DFT results

Formula  Symmetry  System  Theory  Wavenumber of the lowest-lying optical phonon at the Brillouin zone centre (negative if imaginary) [cm^-1]
ordered CdSe0.5Te0.5  No. 115  biaxially strained by +3% in the (001) plane  optB88-vdW  31.30